compound, space group, system, method, result
Y4RuBi, No. 15, 99Ru Mössbauer effect, r2SCAN, Ru isomer shift δ (vs. Ru metal) 0.15 mm/s; Mössbauer quadrupole coupling of ruthenium -0.73 mm/s; electric field gradient Vzz at Ru -9.37 ×10²¹ V/m²; electric field gradient asymmetry η at the ruthenium nucleus 0.14
TaMnRuPt, No. 47, 99Ru Mössbauer effect, r2SCAN, Ru isomer shift δ (vs. Ru metal) -0.16 mm/s
Sr2TiRuO6, No. 123, 99Ru Mössbauer effect, r2SCAN, Ru isomer shift δ (vs. Ru metal) -0.27 mm/s; Mössbauer quadrupole coupling of ruthenium -0.28 mm/s; electric field gradient Vzz at Ru -3.57 ×10²¹ V/m²; electric field gradient asymmetry η at the ruthenium nucleus 0.00
La3RuAu, No. 62, 99Ru Mössbauer effect, r2SCAN, Ru isomer shift δ (vs. Ru metal) 0.34 mm/s; Mössbauer quadrupole coupling of ruthenium -0.63 mm/s; electric field gradient Vzz at Ru -8.18 ×10²¹ V/m²; electric field gradient asymmetry η at the ruthenium nucleus 0.71
Y6RuCl10, P-1, 99Ru Mössbauer spectrum, r2SCAN+rVV10, Ru isomer shift δ (vs. Ru metal) 0.62 mm/s; Mössbauer quadrupole coupling of ruthenium -1.72 mm/s; electric field gradient Vzz at Ru -22.2 ×10²¹ V/m²; electric field gradient asymmetry η at the ruthenium nucleus 0.15
RuPS, No. 14, 99Ru Mössbauer effect, r2SCAN, Ru isomer shift δ (vs. Ru metal) -0.29 mm/s; Mössbauer quadrupole coupling of ruthenium -0.75 mm/s; electric field gradient Vzz at Ru -9.68 ×10²¹ V/m²; electric field gradient asymmetry η at the ruthenium nucleus 0.11
RuRh, No. 164, 99Ru Mössbauer effect, r2SCAN, Ru isomer shift δ (vs. Ru metal) 0.03 mm/s; Mössbauer quadrupole coupling of ruthenium 0.03 mm/s; electric field gradient Vzz at Ru 0.33 ×10²¹ V/m²; electric field gradient asymmetry η at the ruthenium nucleus 0.00
Y4MgRu2Cu, No. 166, 99Ru Mössbauer effect, r2SCAN, Ru isomer shift δ (vs. Ru metal) 0.04 mm/s; Mössbauer quadrupole coupling of ruthenium -0.05 mm/s; electric field gradient Vzz at Ru -0.64 ×10²¹ V/m²; electric field gradient asymmetry η at the ruthenium nucleus 0.00
Er2Ru2O7 pyrochlore, -, 99Ru Mössbauer effect, r2SCAN, Ru isomer shift δ (vs. Ru metal) -0.24 mm/s; Mössbauer quadrupole coupling of ruthenium -1.17 mm/s; electric field gradient Vzz at Ru -15.1 ×10²¹ V/m²; electric field gradient asymmetry η at the ruthenium nucleus 0.05
C32H36Cl2N4O4Ru, P-1, 99Ru Mössbauer spectrum, r2SCAN+rVV10, Ru isomer shift δ (vs. Ru metal) -0.56 mm/s; Mössbauer quadrupole coupling of ruthenium 1.33 mm/s; electric field gradient Vzz at Ru 17.1 ×10²¹ V/m²; electric field gradient asymmetry η at the ruthenium nucleus 0.55
Zr3Ru2Ir, P4/mmm, 99Ru Mössbauer spectrum, r2SCAN, Ru isomer shift δ (vs. Ru metal) -0.08 mm/s; Mössbauer quadrupole coupling of ruthenium 0.00 mm/s; electric field gradient Vzz at Ru 0.025 ×10²¹ V/m²; electric field gradient asymmetry η at the ruthenium nucleus 0.00
La6RuIr2Cl3, No. 12, 99Ru Mössbauer effect, r2SCAN+rVV10, Ru isomer shift δ (vs. Ru metal) 0.53 mm/s; Mössbauer quadrupole coupling of ruthenium -0.55 mm/s; electric field gradient Vzz at Ru -7.08 ×10²¹ V/m²; electric field gradient asymmetry η at the ruthenium nucleus 0.09
Tl2RuCl2F4, No. 2, 99Ru Mössbauer effect, r2SCAN, Ru isomer shift δ (vs. Ru metal) -0.32 mm/s; Mössbauer quadrupole coupling of ruthenium 1.35 mm/s; electric field gradient Vzz at Ru 17.4 ×10²¹ V/m²; electric field gradient asymmetry η at the ruthenium nucleus 0.12
La8RuIn3, No. 186, 99Ru Mössbauer effect, r2SCAN, Ru isomer shift δ (vs. Ru metal) 0.18 mm/s; Mössbauer quadrupole coupling of ruthenium 0.33 mm/s; electric field gradient Vzz at Ru 4.21 ×10²¹ V/m²; electric field gradient asymmetry η at the ruthenium nucleus 0.00
La4RuSn3, No. 25, 99Ru Mössbauer effect, r2SCAN, Ru isomer shift δ (vs. Ru metal) -0.59 mm/s; Mössbauer quadrupole coupling of ruthenium -1.16 mm/s; electric field gradient Vzz at Ru -15.0 ×10²¹ V/m²; electric field gradient asymmetry η at the ruthenium nucleus 0.64
CrRu2Ir, No. 123, 99Ru Mössbauer effect, r2SCAN, Ru isomer shift δ (vs. Ru metal) -0.01 mm/s; Mössbauer quadrupole coupling of ruthenium 0.16 mm/s; electric field gradient Vzz at Ru 2.05 ×10²¹ V/m²; electric field gradient asymmetry η at the ruthenium nucleus 0.88
Zr3RuAl3Si2, P-62m, 99Ru Mössbauer spectrum, r2SCAN, Ru isomer shift δ (vs. Ru metal) -0.15 mm/s; Mössbauer quadrupole coupling of ruthenium 0.15 mm/s; electric field gradient Vzz at Ru 1.88 ×10²¹ V/m²; electric field gradient asymmetry η at the ruthenium nucleus 0.00
La3RuAl3Ge2, P-62m, 99Ru Mössbauer spectrum, r2SCAN, Ru isomer shift δ (vs. Ru metal) -0.21 mm/s; Mössbauer quadrupole coupling of ruthenium -0.33 mm/s; electric field gradient Vzz at Ru -4.29 ×10²¹ V/m²; electric field gradient asymmetry η at the ruthenium nucleus 0.00
MnRuIr2, I4/mmm, 99Ru Mössbauer spectrum, r2SCAN, Ru isomer shift δ (vs. Ru metal) -0.14 mm/s; Mössbauer quadrupole coupling of ruthenium 0.02 mm/s; electric field gradient Vzz at Ru 0.21 ×10²¹ V/m²; electric field gradient asymmetry η at the ruthenium nucleus 0.00
BaRuGe, No. 129, 99Ru Mössbauer effect, r2SCAN+rVV10, Ru isomer shift δ (vs. Ru metal) -0.44 mm/s; Mössbauer quadrupole coupling of ruthenium 0.58 mm/s; electric field gradient Vzz at Ru 7.47 ×10²¹ V/m²; electric field gradient asymmetry η at the ruthenium nucleus 0.00
Ra2MgRuO6, No. 225, 99Ru Mössbauer effect, r2SCAN, Ru isomer shift δ (vs. Ru metal) 0.21 mm/s; Mössbauer quadrupole coupling of ruthenium -0.47 mm/s; electric field gradient Vzz at Ru -6.02 ×10²¹ V/m²; electric field gradient asymmetry η at the ruthenium nucleus 0.00
Sr2RuTaO6, No. 12, 99Ru Mössbauer effect, r2SCAN, Ru isomer shift δ (vs. Ru metal) -0.56 mm/s; Mössbauer quadrupole coupling of ruthenium -0.68 mm/s; electric field gradient Vzz at Ru -8.78 ×10²¹ V/m²; electric field gradient asymmetry η at the ruthenium nucleus 0.40
Ra3Mn2RuO9, No. 160, 99Ru Mössbauer effect, r2SCAN, Ru isomer shift δ (vs. Ru metal) -0.29 mm/s; Mössbauer quadrupole coupling of ruthenium 1.33 mm/s; electric field gradient Vzz at Ru 17.1 ×10²¹ V/m²; electric field gradient asymmetry η at the ruthenium nucleus 0.30
ScCoRuIn, No. 216, 99Ru Mössbauer effect, r2SCAN, Ru isomer shift δ (vs. Ru metal) -0.40 mm/s; Mössbauer quadrupole coupling of ruthenium -0.07 mm/s; electric field gradient Vzz at Ru -0.88 ×10²¹ V/m²; electric field gradient asymmetry η at the ruthenium nucleus 0.00